RPBE predicts that Ag4ZnGa in Pnma (remark: relaxed again to a volume 8% larger than its try's) has an adsorption energy of CO by RPBE of -0.10 eV, an adsorption energy of COOH by RPBE of 0.22 eV and an adsorption energy of CO less that of COOH by RPBE of -0.32 eV.

DFT-r2SCAN predicts that La2MgNi9 in R3m has a formation energy of -0.23 eV/atom.

DFT-r2SCAN predicts that the (310) surface of La16Si11Sb in P-4 has a surface energy of 0.99 J/m2.

DFT-HSE06 gives CdSiAsP in I212121 a theoretical least direct gap of 1.83 eV and a theoretical band gap with spin-orbit coupling of 1.81 eV.